Relaxed structures from a DFT study of Ge on As's site at the perfect screw dislocation in GaAs (F-43m)

They can include metastable forms and reference structures, such as a clean host or a free molecule. Learned potentials proposed many of the starting structures, and made any amorphous part.

The defect in the dipole's cell (As287Ga288Ge, charge -1), relaxed in r2SCAN:
576
Lattice="21.2493 -19.6576 2.0034 20.655 19.6576 -2.0062 0 0 16.0337" pbc="T T T"
Ga 30.107 10.234 -0.971
As 27.776 9.465 -0.755
Ga 13.84 6.892 -0.676
As 13.845 9.343 -0.746
As 25.467 6.181 -0.562
Ga 16.16 10.175 -0.592
Ga 23.125 10.261 -0.567
As 16.159 12.625 -0.555
Ga 25.429 13.559 -0.592
As 18.512 6.123 -0.504
Ga 20.823 6.965 -0.486
As 20.811 9.42 -0.528
As 23.115 12.718 -0.506
Ga 18.463 13.478 -0.47
Ga 18.542 3.671 -0.36
As 18.439 15.93 -0.327
Ga 20.737 16.784 -0.293
Ga 40.736 0.399 0.035
As 20.673 19.233 -0.025
Ga 5.788 0.484 0.112
Ga 29.992 0.54 0.277
As 25.697 -3.656 0.384
Ga 14.121 -2.954 0.382
As 5.687 2.924 0.385
Ga 35.976 3.604 0.43
Ga 28.013 -2.81 0.464
As 33.668 2.73 0.611
Ga 8.002 3.699 0.619
As 11.852 -3.881 0.693
As 8.009 6.164 0.733
As 30.405 -6.942 0.833
Ga 11.81 -6.297 0.774
Ga 31.29 6.955 0.907
As 10.336 9.404 0.981
As 31.29 9.414 0.985
As 9.459 -6.968 1.12
Ga 10.329 6.944 1.062
Ga 32.714 -6.134 1.193
As 28.942 6.252 1.217
Ga 12.668 10.18 1.208
As 32.7 -3.651 1.281
As 12.727 2.785 1.33
Ga 28.957 3.827 1.292
Ga 26.617 10.279 1.293
As 15.018 6.092 1.375
Ga 24.305 6.997 1.449
As 17.328 9.374 1.429
As 24.297 9.453 1.421
As 26.616 12.741 1.364
Ga 14.984 13.454 1.428
Ga 7.039 -2.766 1.528
Ga 15.031 3.635 1.521
As 21.992 6.155 1.526
Ga 17.335 6.921 1.478
Ga 19.639 10.218 1.478
As 19.627 12.671 1.528
Ga 21.935 13.514 1.524
As 4.739 -3.639 1.585
Ga 35.038 -2.913 1.573
As 26.664 2.906 1.579
As 10.712 -0.567 1.659
As 19.712 2.85 1.681
Ga 22.015 3.699 1.667
As 21.9 15.966 1.682
As 34.877 -0.469 1.903
Ga 12.945 0.371 1.917
Ga 26.605 0.437 1.9
As 17.502 -0.452 2.023
As 24.336 -0.396 1.983
Ga 2.289 0.439 2.008
Ga 19.796 0.403 1.969
Ga 37.209 0.364 2
As 6.958 -0.33 2.095
As 20.008 -16.806 2.295
Ga 22.306 -15.953 2.31
As 22.195 -3.691 2.286
Ga 17.569 -2.903 2.274
Ga 24.497 -2.837 2.323
As 22.284 -13.497 2.446
As 19.92 -6.987 2.442
Ga 22.23 -6.144 2.445
As 15.268 -3.751 2.403
As 37.165 2.81 2.389
Ga 4.532 3.732 2.408
Ga 17.622 -12.744 2.494
Ga 24.593 -12.66 2.518
As 17.618 -10.284 2.545
As 24.593 -10.202 2.547
Ga 19.93 -9.444 2.493
Ga 15.278 -6.205 2.54
As 15.308 -13.584 2.596
As 26.911 -6.902 2.603
As 29.269 -3.623 2.605
Ga 10.611 -2.913 2.612
Ga 26.906 -9.357 2.678
As 9.175 3.015 2.721
Ga 32.485 3.634 2.732
Ga 12.965 -9.477 2.762
As 12.968 -7.026 2.775
Ga 29.243 -6.092 2.779
As 32.476 6.102 2.84
Ga 30.035 0.602 2.883
Ga 30.112 10.249 3.04
Ga 9.076 0.61 3.066
As 11.523 6.111 3.135
As 33.921 -7.028 3.195
Ga 8.289 -6.099 3.188
As 30.134 3.007 3.249
Ga 11.524 3.644 3.229
Ga 31.573 -2.908 3.35
Ga 13.842 6.921 3.336
Ga 27.784 7.008 3.275
As 13.832 9.381 3.267
As 27.783 9.465 3.27
As 8.314 -3.628 3.361
As 25.468 6.187 3.448
Ga 16.154 10.192 3.413
Ga 23.123 10.252 3.442
As 16.145 12.646 3.449
Ga 25.427 13.548 3.408
As 18.506 6.11 3.505
Ga 20.818 6.957 3.52
As 20.81 9.412 3.479
As 23.115 12.707 3.5
Ga 18.456 13.485 3.539
As 36.221 -3.752 3.564
Ga 3.543 -2.833 3.65
As 16.218 2.811 3.585
Ga 25.491 3.732 3.566
Ga 38.521 -2.904 3.696
As 23.186 2.889 3.69
Ga 18.53 3.655 3.65
As 18.425 15.939 3.688
Ga 20.725 16.79 3.719
As 38.456 -0.453 3.946
As 27.914 -0.332 3.876
As 3.391 -0.394 3.994
As 20.958 -0.423 3.998
Ga 16.263 0.372 3.966
Ga 23.236 0.439 3.969
Ga 40.747 0.399 4.002
As 20.636 19.239 3.996
As 13.936 -0.482 4.069
Ga 5.656 0.441 4.078
Ga 33.908 0.361 4.051
As 23.481 -16.77 4.29
Ga 18.819 -16.004 4.33
As 18.736 -3.726 4.293
Ga 21.036 -2.872 4.262
As 31.667 -0.566 4.307
Ga 18.759 -6.18 4.441
As 25.692 -3.638 4.388
Ga 14.077 -2.926 4.389
Ga 27.996 -2.767 4.442
As 5.709 2.909 4.396
As 18.798 -13.544 4.477
As 25.761 -13.472 4.529
Ga 21.109 -12.699 4.459
As 21.103 -10.241 4.499
Ga 23.417 -9.399 4.534
As 16.451 -7.021 4.53
As 23.41 -6.941 4.474
Ga 35.982 3.626 4.458
Ga 14.144 -12.764 4.644
Ga 16.455 -9.476 4.567
Ga 25.726 -6.097 4.562
As 33.677 2.781 4.643
Ga 28.074 -12.651 4.698
As 14.144 -10.31 4.715
As 28.076 -10.199 4.704
As 11.743 -3.661 4.679
Ga 7.996 3.835 4.68
As 30.413 -6.965 4.849
Ga 11.758 -6.146 4.775
As 7.987 6.257 4.757
Ga 30.403 -9.418 4.933
Ga 31.284 6.937 4.907
As 10.339 9.415 4.992
As 31.287 9.4 4.986
As 9.45 -6.944 5.137
Ga 10.333 6.958 5.069
Ga 32.767 -6.293 5.197
As 28.963 6.16 5.237
As 32.807 -3.879 5.275
Ga 28.963 3.69 5.349
Ga 12.666 10.188 5.253
Ga 26.604 10.289 5.299
As 12.72 2.736 5.368
As 15.013 6.074 5.379
As 17.325 9.373 5.429
As 24.293 9.449 5.431
As 26.6 12.741 5.376
Ga 7.061 -2.809 5.501
Ga 15.028 3.61 5.536
As 21.987 6.156 5.534
Ga 17.329 6.916 5.484
Ga 24.298 6.992 5.46
Ga 19.639 10.217 5.482
As 19.631 12.673 5.53
Ga 14.983 13.448 5.454
Ga 21.942 13.518 5.527
As 4.748 -3.656 5.584
Ga 35.08 -2.956 5.589
As 26.644 2.922 5.588
Ga 9.043 0.557 5.672
As 19.71 2.85 5.687
Ga 22.014 3.703 5.67
As 21.913 15.973 5.681
As 35.141 -0.508 5.929
Ga 19.778 0.401 5.946
Ga 26.745 0.481 5.859
As 17.496 -0.46 5.971
As 6.837 -0.388 6.025
As 24.438 -0.38 5.985
Ga 37.383 0.371 6.019
Ga 12.851 0.33 6.132
Ga 2.275 0.437 6.051
As 20.005 -16.81 6.298
Ga 22.305 -15.962 6.312
As 22.208 -3.682 6.302
Ga 17.559 -2.908 6.269
Ga 24.513 -2.823 6.339
As 15.26 -3.76 6.384
As 37.192 2.807 6.394
Ga 4.527 3.729 6.39
As 22.284 -13.505 6.452
Ga 17.626 -12.737 6.506
Ga 24.594 -12.663 6.527
Ga 19.934 -9.439 6.505
As 19.926 -6.982 6.455
Ga 15.275 -6.214 6.535
Ga 22.238 -6.138 6.456
As 15.314 -13.571 6.615
As 17.621 -10.278 6.558
As 24.587 -10.208 6.554
As 26.9 -6.927 6.605
As 29.225 -3.651 6.585
Ga 12.959 -9.483 6.735
Ga 26.906 -9.384 6.68
As 12.958 -7.027 6.722
As 9.171 2.87 6.653
Ga 29.221 -6.107 6.778
Ga 10.609 -3.014 6.826
Ga 32.44 3.636 6.785
As 31.648 -0.589 6.901
As 32.458 6.105 6.853
Ga 30.105 10.236 7.044
As 10.697 -0.588 7.083
As 11.508 6.103 7.138
Ga 8.267 -6.105 7.209
Ga 31.568 -3.014 7.164
Ga 11.479 3.642 7.204
Ga 27.775 7.017 7.249
As 33.913 -7.019 7.269
As 30.126 2.868 7.335
Ga 13.84 6.891 7.34
As 13.844 9.343 7.271
As 27.776 9.465 7.262
As 8.271 -3.648 7.402
Ga 16.158 10.178 7.42
Ga 25.429 13.558 7.425
As 18.512 6.124 7.514
As 25.466 6.181 7.454
Ga 20.823 6.965 7.531
As 20.811 9.421 7.489
Ga 23.125 10.261 7.45
As 16.155 12.629 7.457
As 23.114 12.718 7.512
Ga 18.462 13.477 7.545
As 36.214 -3.761 7.607
Ga 3.56 -2.826 7.649
As 16.242 2.818 7.601
Ga 25.485 3.725 7.601
Ga 38.512 -2.909 7.723
As 23.176 2.888 7.694
Ga 18.541 3.672 7.657
As 18.438 15.928 7.695
Ga 20.736 16.782 7.721
Ga 33.809 0.315 7.852
Ga 23.227 0.437 7.939
As 38.447 -0.463 8.024
As 3.492 -0.382 8.001
As 20.931 -0.42 7.989
As 27.786 -0.39 7.962
Ga 16.427 0.382 7.971
Ga 40.727 0.397 8.045
As 20.673 19.231 7.981
As 14.186 -0.503 8.057
Ga 5.792 0.484 8.127
As 23.471 -16.769 8.302
Ga 18.833 -15.995 8.341
As 18.72 -3.721 8.298
Ga 21.023 -2.869 8.265
Ga 29.997 0.552 8.324
Ga 18.749 -6.177 8.448
As 25.699 -3.656 8.401
Ga 14.121 -2.953 8.399
As 5.687 2.923 8.402
As 18.805 -13.54 8.485
As 25.762 -13.472 8.54
Ga 21.114 -12.699 8.465
As 21.105 -10.243 8.507
Ga 23.418 -9.403 8.544
As 16.438 -7.015 8.539
As 23.409 -6.948 8.483
Ga 28.016 -2.812 8.488
Ga 35.976 3.599 8.459
Ga 16.444 -9.474 8.576
Ga 25.724 -6.11 8.57
As 33.669 2.728 8.626
Ga 8.002 3.697 8.636
Ga 14.13 -12.751 8.658
Ga 28.069 -12.63 8.742
As 14.123 -10.286 8.724
As 28.075 -10.181 8.73
As 11.852 -3.881 8.71
As 8.008 6.163 8.749
Ga 11.81 -6.297 8.791
Ga 30.409 -9.407 8.946
As 30.403 -6.945 8.853
Ga 31.286 6.96 8.92
As 10.335 9.402 8.999
As 31.289 9.418 8.998
As 9.458 -6.966 9.136
Ga 10.329 6.942 9.079
Ga 32.712 -6.14 9.218
As 28.941 6.253 9.233
Ga 12.666 10.178 9.226
As 32.698 -3.66 9.312
As 12.727 2.786 9.347
Ga 28.954 3.829 9.31
Ga 26.616 10.279 9.309
As 15.018 6.092 9.392
As 17.325 9.378 9.444
As 24.297 9.454 9.438
As 26.616 12.742 9.381
Ga 14.983 13.457 9.444
Ga 7.039 -2.766 9.545
Ga 15.031 3.635 9.538
As 21.992 6.155 9.543
Ga 17.333 6.924 9.494
Ga 24.305 6.997 9.466
Ga 19.637 10.22 9.494
As 19.624 12.673 9.546
Ga 21.932 13.516 9.541
As 4.739 -3.639 9.603
Ga 35.037 -2.924 9.609
As 26.662 2.905 9.594
As 10.712 -0.566 9.676
As 19.711 2.851 9.698
Ga 22.015 3.7 9.683
As 21.897 15.968 9.699
As 34.871 -0.484 9.914
Ga 12.945 0.371 9.934
Ga 26.605 0.435 9.911
As 17.502 -0.452 10.04
As 24.336 -0.398 9.996
Ga 2.289 0.437 10.017
Ga 19.796 0.404 9.986
Ga 37.204 0.36 10.035
As 6.958 -0.331 10.113
As 20.002 -16.81 10.315
Ga 22.304 -15.956 10.328
As 22.194 -3.693 10.302
Ga 17.569 -2.903 10.291
Ga 24.496 -2.838 10.339
As 15.268 -3.751 10.42
As 37.158 2.806 10.418
Ga 4.53 3.73 10.424
As 22.28 -13.501 10.464
Ga 17.62 -12.749 10.513
Ga 24.591 -12.663 10.535
Ga 19.929 -9.447 10.51
As 19.919 -6.99 10.459
Ga 22.229 -6.146 10.461
As 15.306 -13.589 10.613
As 17.616 -10.288 10.562
As 24.59 -10.205 10.563
As 26.908 -6.905 10.62
Ga 15.278 -6.205 10.556
As 29.268 -3.626 10.623
Ga 10.61 -2.912 10.629
Ga 26.903 -9.36 10.695
As 9.175 3.014 10.738
Ga 12.965 -9.477 10.778
As 12.968 -7.026 10.791
Ga 29.239 -6.094 10.798
Ga 32.478 3.646 10.764
Ga 30.027 0.601 10.927
As 32.47 6.113 10.851
Ga 9.075 0.609 11.084
Ga 30.111 10.249 11.057
As 33.92 -7.032 11.216
Ga 8.288 -6.099 11.205
Ga 11.523 3.644 11.246
As 11.523 6.11 11.152
As 30.127 3.009 11.267
Ga 27.783 7.009 11.293
As 13.832 9.381 11.284
As 27.783 9.466 11.287
As 8.314 -3.628 11.379
Ga 31.57 -2.907 11.386
Ga 13.841 6.922 11.353
Ga 16.153 10.195 11.43
Ga 25.425 13.549 11.425
As 18.505 6.112 11.521
As 25.468 6.187 11.465
Ga 20.817 6.958 11.537
As 20.808 9.413 11.496
Ga 23.122 10.253 11.459
As 16.142 12.647 11.467
As 23.113 12.709 11.517
As 36.212 -3.76 11.598
As 16.218 2.811 11.602
Ga 25.491 3.731 11.583
Ga 18.451 13.49 11.556
Ga 38.509 -2.9 11.713
Ga 3.541 -2.833 11.666
As 23.186 2.888 11.706
Ga 18.53 3.657 11.666
As 18.419 15.943 11.705
Ga 20.719 16.793 11.737
As 27.902 -0.335 11.892
As 38.469 -0.453 11.967
As 3.387 -0.394 12.008
As 20.958 -0.424 12.013
Ga 16.264 0.373 11.983
Ga 23.236 0.439 11.983
Ga 40.75 0.396 12.009
As 20.635 19.241 12.011
As 13.936 -0.481 12.086
Ga 33.926 0.349 12.1
Ga 5.652 0.44 12.093
As 23.479 -16.772 12.306
As 18.736 -3.726 12.309
Ga 21.036 -2.873 12.278
As 31.666 -0.562 12.321
Ga 18.814 -16.008 12.354
As 25.689 -3.64 12.404
Ga 14.077 -2.926 12.406
As 5.708 2.908 12.412
As 18.796 -13.547 12.496
As 25.759 -13.474 12.545
Ga 21.107 -12.701 12.477
As 21.101 -10.243 12.516
As 16.451 -7.021 12.546
As 23.408 -6.943 12.49
Ga 18.759 -6.18 12.457
Ga 27.994 -2.771 12.46
Ga 35.971 3.621 12.496
Ga 16.455 -9.477 12.583
Ga 23.415 -9.401 12.551
Ga 25.723 -6.098 12.579
Ga 14.143 -12.765 12.665
Ga 28.071 -12.655 12.715
As 14.144 -10.311 12.731
As 28.072 -10.204 12.721
As 11.743 -3.661 12.696
As 33.662 2.788 12.661
Ga 7.995 3.835 12.697
Ga 11.758 -6.147 12.791
As 7.986 6.256 12.773
As 30.405 -6.974 12.865
Ga 31.284 6.939 12.926
Ga 30.397 -9.424 12.95
As 10.339 9.414 13.008
As 31.286 9.402 13.003
Ga 10.333 6.958 13.086
As 9.45 -6.944 13.154
Ga 32.755 -6.295 13.213
As 32.813 -3.892 13.289
As 28.962 6.161 13.255
Ga 12.666 10.19 13.27
Ga 26.604 10.289 13.316
As 12.72 2.736 13.385
Ga 28.962 3.692 13.37
As 15.013 6.074 13.396
As 17.324 9.374 13.447
As 24.292 9.449 13.448
As 26.6 12.741 13.392
Ga 7.059 -2.809 13.519
Ga 17.329 6.917 13.501
Ga 24.299 6.992 13.477
Ga 19.638 10.219 13.5
As 19.629 12.675 13.547
Ga 14.987 13.45 13.478
Ga 21.94 13.52 13.545
As 4.745 -3.655 13.602
Ga 35.066 -2.895 13.611
As 26.642 2.923 13.605
Ga 15.028 3.611 13.553
As 21.987 6.156 13.55
Ga 9.04 0.557 13.69
As 19.711 2.85 13.703
Ga 22.015 3.703 13.687
As 21.91 15.976 13.698
Ge 35.161 -0.497 13.941
Ga 26.738 0.481 13.875
As 17.497 -0.46 13.987
As 6.833 -0.388 14.042
As 24.433 -0.38 14.002
Ga 19.779 0.401 13.963
Ga 37.358 0.361 14.041
Ga 12.85 0.33 14.149
Ga 2.272 0.437 14.067
As 20.004 -16.812 14.318
Ga 22.302 -15.962 14.329
As 22.208 -3.682 14.319
Ga 17.56 -2.908 14.285
As 15.261 -3.76 14.401
Ga 24.512 -2.824 14.355
As 37.207 2.81 14.417
Ga 4.527 3.73 14.406
As 22.284 -13.505 14.469
Ga 17.624 -12.736 14.525
Ga 24.593 -12.664 14.543
Ga 19.934 -9.438 14.522
As 19.926 -6.981 14.472
Ga 22.237 -6.138 14.473
As 15.313 -13.572 14.634
As 17.621 -10.277 14.575
As 24.586 -10.209 14.571
As 26.897 -6.929 14.622
Ga 15.275 -6.214 14.551
As 29.221 -3.653 14.598
Ga 26.904 -9.385 14.696
As 12.958 -7.027 14.738
As 9.17 2.87 14.67
Ga 12.96 -9.483 14.752
Ga 29.217 -6.108 14.792
Ga 10.608 -3.014 14.843
Ga 32.445 3.638 14.797
As 31.655 -0.583 14.912
As 32.457 6.107 14.872
As 10.696 -0.589 15.099
Ga 8.267 -6.106 15.227
Ga 31.564 -3.002 15.159
Ga 11.479 3.642 15.221
As 11.508 6.103 15.155
As 33.915 -7.019 15.282
Ga 27.776 7.017 15.267
As 8.271 -3.649 15.419
As 30.127 2.869 15.353
As 36.211 -3.768 15.615
As 16.242 2.817 15.618
Ga 25.485 3.725 15.619
Ga 38.5 -2.9 15.741
Ga 3.558 -2.825 15.667
As 23.177 2.888 15.712
Ga 33.871 0.342 15.82
As 38.466 -0.452 16.037
As 3.487 -0.381 16.021
As 20.931 -0.419 16.007
As 27.773 -0.389 15.98
Ga 16.427 0.381 15.987
Ga 23.228 0.437 15.958
As 14.186 -0.503 16.073
As 23.471 -16.768 16.318
As 18.721 -3.72 16.315
Ga 21.023 -2.868 16.282
Ga 18.832 -15.982 16.36
As 18.812 -13.53 16.502
Ga 21.118 -12.692 16.482
As 21.108 -10.238 16.524
As 23.409 -6.946 16.501
Ga 18.75 -6.176 16.465
As 25.763 -13.471 16.557
Ga 16.444 -9.472 16.593
Ga 23.419 -9.4 16.561
As 16.438 -7.014 16.556
Ga 25.724 -6.109 16.586
Ga 14.129 -12.749 16.675
As 14.123 -10.283 16.741
As 28.076 -10.18 16.746
Ga 28.069 -12.629 16.759
Ga 30.409 -9.405 16.962
